Computed values

crystal & system & method & remark & quadrupole coupling C_Q of ¹⁷O [MHz] \\
\hline
a-InGaZnO4 (cooling rate 270 K/ps) & O atom (bonded to 3 In; 1.56 Å from the defect) at interstitial H (charge +1; as a hydroxyl; nearest metals Zn at 2.4 Å, In at 2.6 Å, Ga at 2.6 Å, In at 2.8 Å and In at 2.9 Å) & HSE06 on r2SCAN geometries & such values missed their lab check; a learned potential made the glass & 4.79 \\